Computed values

ordered Na0.5Li0.5Cl (P4/mmm, #123); revPBE+D3(BJ) (remark: doubtful: the cell and its end members may not have kept one structure); energy of mixing ΔE_mix (reference states: NaCl and LiCl, both in space group Fm-3m): 47.33 meV per atom